formula, case, functional, net μ_spin per cell [Bohr magnetons], largest local spin magnetic moment μ_spin [Bohr magnetons]
monoclinic gallium(III) oxide, "mercury-for-gallium substitution (4-fold site), 12.5% Hg substitution", PBEsol, 0.906, 0.169